First-principles data

The etch step (*Ge)2SiCl2 + HCl(g) → (*Ge)SiCl3 + *GeH (HCl breaking the Si-Ge back bond; once the site has reacted with 1 Cl2; Ge in place of two of the site's Si neighbours) on Si(100)-(2×1), with one Cl on each dimer atom (1.18 nm² cell) was studied in transition-state theory on HSE06-D3(BJ)//r²SCAN+rVV10 (remark: r2SCAN+rVV10 missed its lab check on barriers; a lower path may exist; includes the strain of a crowded layer), where its log10 of the reaction rate per free site (s⁻¹) from the gas at 1 Torr and 25 °C equals -27.2, its log10 of the reaction rate per free site (s⁻¹) from the gas at 1 Torr and 250 °C equals -14.5, its log10 of the reaction rate per free site (s⁻¹) from the gas at 1 Torr and 600 °C equals -7.5, its log10 of the surface reaction rate constant in s⁻¹ at 25 °C, from the adsorbed state equals -21.1 and its log10 of the surface reaction rate constant in s⁻¹ at 250 °C, from the adsorbed state equals -7.4.
Within transition-state theory on HSE06-D3(BJ)//r²SCAN+rVV10, the reaction O-H* + SiH2I2 → O-SiHI2* + H2 (first ligand exchange) on α-cristobalite SiO2(101) with 4.9 single silanols per nm² (1.63 nm² cell) (remark: r2SCAN+rVV10 missed its lab check on barriers) is found to have a log10 of the reaction rate per free site (s⁻¹) from the gas phase at 1 Torr and 100 °C of -10.8, a log10 of the reaction rate per free site (s⁻¹) from the gas phase at 1 Torr and 200 °C of -8.5, a log10 of the reaction rate per free site (s⁻¹) from the gas phase at 1 Torr and 300 °C of -7.0, a log10 of the reaction rate per free site (s⁻¹) from the gas phase at 1 Torr and 400 °C of -6.0, a base-10 logarithm of the forward reaction rate constant (s⁻¹) from the adsorbed complex at 100 °C of -7.7 and a base-10 logarithm of the forward reaction rate constant (s⁻¹) from the adsorbed complex at 200 °C of -3.6.
The reaction SiH2Cl2(g) → SiHCl2* + H* (dissociative adsorption; SiHCl2 goes to the Ge atom and H to the Si atom) at two bonded surface atoms (bare Si and bare Ge) on otherwise hydrogen-covered silicon (110) surface (A = 1.25 nm² per surface cell) was studied in transition-state theory on HSE06-D3(BJ)//r²SCAN+rVV10 with a CCSD(T) cluster correction (remark: r2SCAN+rVV10 missed its lab check on barriers), where its log10 of the reaction rate per free site in s⁻¹ from the gas at 1 Torr and 400 °C equals -0.4, its log10 of the reaction rate per free site in s⁻¹ from the gas at 1 Torr and 600 °C equals 0.0, its log10 of the reaction rate per free site in s⁻¹ from the gas at 1 Torr and 800 °C equals 0.3, its log10 of the reaction rate per free site in s⁻¹ from the gas at 1 Torr and 1000 °C equals 0.5, its log10 of the surface reaction rate constant in s⁻¹, starting from the adsorbed state, at 400 °C equals 7.7 and its log10 of the surface reaction rate constant in s⁻¹, starting from the adsorbed state, at 600 °C equals 8.6.